{"compound": "Al8Se5S3", "space_group": "P3m1", "system": "on the lattice of Ga8Se5S3", "method": "PBE+D3", "orientationally averaged effective hole mass (harmonic average) [mₑ]": 0.472}
{"compound": "Sn2CdMgO6", "space_group": "R3", "method": "PBE", "orientationally averaged effective hole mass (harmonic average) [mₑ]": 2.342}
{"compound": "PbTiO2S", "space_group": "P4/mmm", "method": "r²SCAN", "orientationally averaged effective hole mass (harmonic average) [mₑ]": 0.151}
{"compound": "SrLi4CS", "space_group": "P-6m2", "method": "PBE", "remark": "doubtful: the gap is so narrow that the bands may be inverted", "orientationally averaged effective hole mass (harmonic average) [mₑ]": 0.725}
{"compound": "LaScO3", "space_group": "P3m1", "method": "PBEsol", "orientationally averaged effective hole mass (harmonic average) [mₑ]": 1.982}
{"compound": "ZrBaS3", "space_group": "P3m1", "method": "PW91", "orientationally averaged effective hole mass (harmonic average) [mₑ]": 0.927}
{"compound": "PbSiO3", "space_group": "Pm-3m", "system": "+1.6% biaxial strain in the (111) plane, other dimensions held", "method": "PBE", "orientationally averaged effective hole mass (harmonic average) [mₑ]": 0.519, "strain energy [meV per atom]": 7.952, "mean in-plane stress σ∥ (positive = tensile) [GPa]": 7.769}
{"compound": "GaInSTe", "space_group": "Pmn2_1", "system": "+1.5% uniaxial strain along [100]", "method": "RPBE", "orientationally averaged effective hole mass (harmonic average) [mₑ]": 0.365}
{"compound": "SnMg2SiO6", "space_group": "R3", "method": "PBE", "remark": "doubtful", "orientationally averaged effective hole mass (harmonic average) [mₑ]": 2.093}
{"compound": "AlGaP2", "space_group": "R3m", "system": "+3% uniaxial strain along [1-100], other dimensions held", "method": "GLLB-SC", "orientationally averaged effective hole mass (harmonic average) [mₑ]": 0.298}
{"compound": "HfZrS4", "space_group": "P2/m", "system": "+2% biaxial strain in the (100) plane", "method": "PBEsol", "orientationally averaged effective hole mass (harmonic average) [mₑ]": 0.649}
{"compound": "Al3Ga4As7", "space_group": "Cm", "system": "-1.2% biaxial strain in the (100) plane", "method": "LDA", "orientationally averaged effective hole mass (harmonic average) [mₑ]": 0.157, "strain energy [meV per atom]": 3.232, "mean in-plane stress σ∥ (positive = tensile) [GPa]": -1.972}
{"compound": "GaAl3O6", "space_group": "R3", "system": "+0.8% biaxial strain in the (0001) plane", "method": "PBE", "orientationally averaged effective hole mass (harmonic average) [mₑ]": 1.964, "strain energy [meV per atom]": 1.693, "mean in-plane stress σ∥ (positive = tensile) [GPa]": 4.035}
{"compound": "NbTaLi2O6", "space_group": "Amm2", "system": "+1.5% biaxial strain in the (100) plane", "method": "PBEsol", "orientationally averaged effective hole mass (harmonic average) [mₑ]": 3.481}
{"compound": "In7P6As", "space_group": "Imm2", "method": "PBE", "remark": "doubtful: the gap is so narrow that the bands may be inverted", "orientationally averaged effective hole mass (harmonic average) [mₑ]": 0.064}
{"compound": "CsPbBrCl2", "space_group": "P4/mmm", "system": "+2.25% uniaxial strain along [001], other dimensions held", "method": "r²SCAN", "orientationally averaged effective hole mass (harmonic average) [mₑ]": 0.200}